Formula; Case; Method; Remark; Initial-state O 1s core-level binding energy shift relative to the O average in the defect-free film [eV]; Initial-state O 1s core-level binding energy shift relative to the same atom in the defect-free structure [eV]
amorphous 3:2:1 indium-gallium-zinc oxide; "O atom (bonded to 3 In; to 4 In without the defect; 3.53 Å from the defect) at interstitial H (charge -1; as a hydroxyl; nearest metals In at 2.6 Å, Ga at 2.6 Å, In at 2.6 Å, In at 2.6 Å and Ga at 2.9 Å)"; r2SCAN; "not checked against measurements; a learned potential made the glass; it may ionize in a larger cell; metals trap two of the electrons, and in HSE06 such forms are almost never as stable as charge +1; without the cell's charged background, about 0.2 eV higher per unit of positive charge; with the core hole its sign may differ"; -0.35; -0.61
a-In-Ga-O (cation ratio In:Ga = 1:2); "O atom (bonded to 2 In and 1 Ga; 3.10 Å from the defect) at an O vacancy holding one H (charge +1; as H on metal; the missing O was bonded to 1 In and 2 Ga; nearest metals Ga at 1.7 Å, In at 2.0 Å, Ga at 2.6 Å, Ga at 3.3 Å and In at 3.4 Å)"; r2SCAN; "not checked against measurements; a learned potential made the glass; without the cell's charged background, about 0.2 eV higher per unit of positive charge; with the core hole its sign may differ"; 0.22; 0.15
amorphous In-Zn oxide (In:Zn = 1:2); "O atom (bonded to 4 Zn; 3.05 Å from the defect) at an O vacancy (charge 0; the missing O was bonded to 2 In and 2 Zn; nearest metals In at 1.8 Å, Zn at 1.8 Å, Zn at 2.5 Å, In at 2.7 Å and Zn at 3.1 Å)"; r2SCAN; "not checked against measurements; a learned potential made the glass; with the core hole its sign may differ"; 0.32; 0.07
amorphous 10:1:1 indium-gallium-zinc oxide; "O atom (bonded to 4 In; 3.23 Å from the defect) at an O vacancy (charge +2; the missing O was bonded to 3 In and 1 Ga; nearest metals Ga at 2.0 Å, In at 2.3 Å, In at 2.4 Å, In at 2.9 Å and In at 3.5 Å)"; r2SCAN; "not checked against measurements; a learned potential made the glass; includes a lasting rearrangement of the glass; without the cell's charged background, about 0.2 eV higher per unit of positive charge; with the core hole its sign may differ"; 0.23; -0.08
a-Ga-Zn-O (cation ratio Ga:Zn = 2:1); "O atom (bonded to 2 Ga and 1 Zn; 1.60 Å from the defect) at interstitial H (charge +1; as a hydroxyl; nearest metals Ga at 2.3 Å, Zn at 2.4 Å, Ga at 2.5 Å, Ga at 2.5 Å and Zn at 2.6 Å)"; r2SCAN; "not checked against measurements; a learned potential made the glass; without the cell's charged background, about 0.2 eV higher per unit of positive charge; with the core hole its sign may differ"; 0.06; 0.31
a-Ga-Zn-O (cation ratio Ga:Zn = 1:1); "O atom (bonded to 1 Ga and 3 Zn; 2.90 Å from the defect) at an O vacancy holding one H (charge +1; as H on metal; the missing O was bonded to 1 Ga and 3 Zn; nearest metals Zn at 1.7 Å, Zn at 2.0 Å, Ga at 2.1 Å, Zn at 2.9 Å and Ga at 3.4 Å)"; r2SCAN; "not checked against measurements; a learned potential made the glass; without the cell's charged background, about 0.2 eV higher per unit of positive charge; with the core hole its sign may differ"; 0.29; 0.08
amorphous 3:1:1 indium-gallium-zinc oxide; "O atom (of a hydroxyl; neighbours In at 2.10 Å (which has 5 O), Zn at 2.24 Å (4 O), In at 2.28 Å (6 O); H at 0.975 Å; 0.97 Å from the defect) at interstitial H (charge -1; as a hydroxyl; nearest metals Ga at 2.5 Å, In at 2.6 Å, In at 2.7 Å, Zn at 2.8 Å and In at 2.8 Å)"; r2SCAN; "not checked against measurements; a learned potential made the glass; it may ionize in a larger cell; metals trap two of the electrons, and in HSE06 such forms are almost never as stable as charge +1; without the cell's charged background, about 0.2 eV higher per unit of positive charge; with the core hole its sign may differ"; 0.59; 0.42
amorphous In-Ga-Zn oxide (In:Ga:Zn = 1:3:6); "O atom (bonded to 3 Ga; 3.15 Å from the defect) at an O vacancy (charge 0; the missing O was bonded to 1 Ga and 3 Zn; nearest metals Ga at 1.6 Å, Zn at 1.6 Å, Zn at 2.1 Å, Zn at 2.4 Å and Ga at 3.4 Å)"; r2SCAN; "not checked against measurements; a learned potential made the glass; with the core hole its sign may differ"; 0.48; -0.03